Task: estimate the r²SCAN+rVV10 with HSE06 band edges result for Mg on In's site in InAlTe3 in Cc.
Answer: acceptor ionization energy (0/-1) 0.06 eV and (0/-1) thermodynamic transition level below the conduction band edge 1.55 eV

Task: estimate the r²SCAN with HSE06 band edges result for Al_{Hf} in Ba₃HfF₁₀ in No. 63 (remark: further charges may be stable).
Answer: acceptor ionization energy (0/-1) 3.43 eV and (0/-1) thermodynamic transition level below the conduction band edge 5.52 eV

Q: What does DD-RSH-CAM give for Hᵢ in SrCa(CO₃)₂ in No. 26?
A: The (+1/-1) thermodynamic transition level above the valence band edge is 5.40 eV and the (+1/-1) thermodynamic transition level below the conduction band edge is 4.04 eV.

Task: estimate the r²SCAN+rVV10 result for ThP₂O₆F₂ in No. 164.
Answer: ΔE_hull 31 meV atom⁻¹, cohesive energy per atom 6.03 eV atom⁻¹, density ρ 4.63 g/cc and E_form (SOC) -3.096 eV atom⁻¹

Task: estimate the r2SCAN meta-GGA result for the (10-10) surface of DyOs2 in P63/mmc (ending in Dy2Os over 2 Os).
Answer: Δz of surface Dy (positive away from the slab center) 0.13 Å and Δz of surface Os (positive away from the slab center) -0.12 Å

Task: estimate the r²SCAN with HSE06 band edges result for O_{As} in CuAl₃As₂Se₂ in No. 115.
Answer: PL FWHM (300 K, hole capture, initial charge 0) 0.38 eV

Q: What does r²SCAN with HSE06 band edges give for Tm_{Er} in ErMoO₄Cl in No. 12 (at the allowed chemical potentials that minimize its formation energy)?
A: The defect formation energy of the 0 charge state for EF at the valence band edge is 0.00 eV.

Task: estimate the r²SCAN+rVV10 result for FeTaTe₄ in No. 31.
Answer: net moment μ_net of the free-standing layer 0.87 μB per formula unit, layer thickness between outermost atomic planes 3.98 Å, single-layer strain on separation from the parent crystal -0.7 %, basal spacing of the crystal 6.70 Å and shortest interlayer contact distance d_min 3.81 Å